DFT results

| formula | symmetry | functional | remark | formation energy from the elements [eV atom⁻¹] |
|---|---|---|---|---|
| Be₂Cd₃SSe₄ | Imm2 | HSE06 | - | -0.8 |
| Ti₂TaNbSe₈ | Cm | LDA | doubtful: it includes the strain energy of another functional's geometry | -0.8 |
| Au₄In₂SnSb | I4/mmm | r2SCAN | - | -0.1 |
| Mo₂TaNbAs₆ | Cm | r2SCAN | - | -0.4 |
| Cu₂In₃GaTe₈ | F222 | MACE-MPA-0 (machine-learned potential) | doubtful: it relaxed to a cell whose proportions differ from the given one's by over 8% | -0.3 |
| Hf₂MoSi₂ | P4/mbm | r2SCAN | - | -0.8 |
| CaRh2GaGe | P4/nmm | HSE06 | doubtful: it includes the strain energy of another functional's geometry | -0.9 |
| YNiAu | P2₁/c | r2SCAN+rVV10 | - | -0.6 |
| CaCu₂As₂ | P4/nmm | PBEsol | - | -0.5 |
| La₅YP₂S₄ | P1 | PBEsol | - | -2.0 |
| Hf₃Ag | Pm3̄n | HSE06 | doubtful: it includes the strain energy of another functional's geometry | 0.1 |
| Y2Ir6Al3B | P-6m2 | LDA | doubtful: it includes the strain energy of another functional's geometry | -0.7 |
| Sc₂ZnAl | P4/mmm | r2SCAN | - | -0.5 |
| Ca₄Rh₂Zn₃ | C2/m | SG4 | doubtful: it includes the strain energy of another functional's geometry | -0.3 |
| Sb₂Ga₂STe₅ | Cm | rev-vdW-DF2 | - | -0.2 |
| Mg₃Au₂In | Pmc2₁ | HSE06 | doubtful: it includes the strain energy of another functional's geometry | -0.4 |